the sodium molybdenum oxide Na2Mo2O7 (space group Cmce, no. 64) was studied in r²SCAN shifted to the HSE06 gap, where its optical absorption edge at 1 μm⁻¹ (direct transitions only) equals 4.58 eV, its calculated onset–gap separation (E_onset − E_gap) equals 0.00 eV, its optical absorption edge at 10 μm⁻¹ (direct transitions only) equals 4.63 eV, its coefficient of direct absorption for 589 nm light equals 0.00 per μm and its maximum theoretical PV efficiency for a 0.5-micrometer-thick absorber (direct absorption only) equals 0.0 %.